DFT results

Crystal	Space group	Case	lab value	Theory	Remark	Result
trigonal PdNi6Cu2Sn3	P-3m1, #164	P = 6 GPa	-	DFT-PBE	-	density of states within about 0.4 eV of the Fermi energy 0.569 states/eV per atom
hexagonal ordered Ta0.5Nb0.5N	P-6, #174	under biaxial strain of -2.4% in the (0001) plane	-	DFT-PBE	-	density of states within about 0.4 eV of the Fermi energy 0.139 states/eV per atom; average in-plane stress (tensile positive) -15.73 GPa
cubic bismuth oxide (Bi2O3)	Fd-3m, #227	under biaxial strain of +1% in the (111) plane	unstrained Bi2O3 (β, tetragonal, P-421c): band gap = 2.58 eV	HSE06@PBE	-	calculated smallest direct gap 4.057 eV
Al3PAs2	I-4m2	-2.25% uniaxial strain along [100]	-	DFT-PBE	-	strain energy per atom 4.129 meV atom⁻¹; uniaxial stress σ (positive in tension) -2.627 GPa
Ba3ZrSn2O9	P-3m1	-	-	MACE-MPA-0 (machine-learned potential)	-	volume per atom 14.9 Å³/atom
monoclinic TaVSe5	Pm, #6	P = 6 GPa	-	PBE+D3(BJ)	-	a-axis lattice constant 6.110 Å; lattice constant b 3.258 Å; c-axis lattice parameter 7.324 Å; theoretical density 7.329 g/cc; mean nearest-neighbour distance 2.396 Å; shortest Ta–neighbor distance in the first coordination shell 2.439 Å
GaBP2	R3m	-	-	DFT-PBE	-	bulk elastic modulus 103 GPa
Ge2BiSb3Te8	Cm	-	-	PET-OMat-S (machine-learned potential)	without LO-TO splitting	highest optical phonon frequency at Γ 155 cm⁻¹
hexagonal Mn3Ir	P6_3/mmc, #194	(11-20) plane strained biaxially by +1.6%, remaining dimensions unchanged	-	PET-OMAD-S (machine-learned potential)	-	strain energy per atom 11.96 meV atom⁻¹; average in-plane stress (tensile positive) 10.27 GPa
tetragonal ordered Cs0.5Na0.5F	P4/mmm, #123	-	-	DFT-PBE	doubtful	directionally averaged hole effective mass (harmonic mean) 1.564 m_0
monoclinic Sn3Ge4SeTe6	Cm, #8	under biaxial strain of -2% in the (001) plane	-	DFT (r2SCAN)	-	volume per atom 28.9 Å³/atom
HfWN2	P-6m2	at 4 GPa	-	DFT-PBEsol	-	volume per atom 10.5 Å³/atom
trigonal MgCdZn2O4	P3m1, #156	under uniaxial strain of -3% in the [1-100] direction	-	CHGNet 0.3.0 (machine-learned potential)	-	volume per atom 13.4 Å³/atom
monoclinic In3V3N8	Pm, #6	under biaxial strain of +1.2% in the (001) plane	-	DFT (LDA)	doubtful	directionally averaged hole effective mass (harmonic mean) 1.586 m_0
sulvanite copper niobium sulfide	-	-	-	GW (G0W0@PBE)	doubtful: the step to a band edge, which was taken from another method's bands, may not hold here	calculated smallest direct gap 2.867 eV
Sc2Ge2Te5	P-3m1	-0.5% uniaxial strain along [1-100]	-	PBEsol0	-	calculated smallest direct gap 1.687 eV